Calculated properties

crystal	space group	system	method	remark	result
baddeleyite-type HfO2	-	C in an interstitial position, total magnetic moment 1 μB for q = +1 and 0 μB for q = 0	HISS	this method missed its lab check	E(+/0) - E_VBM 4.35 eV; donor ionization energy (+/0) 2.22 eV
3C-SiC	F-43m	B on C's site next to a vacancy of C, in its lowest form at each charge	r2SCAN	one charge would lose its carrier to a band; not checked against measurements	acceptor ionization energy (0/-) 1.74 eV; pressure derivative of the (0/-1) level position above the valence-band maximum -4 meV/GPa; shift per unit pressure of the (0/-1) trap depth measured from the conduction band edge, E_C − E_T 1 meV/GPa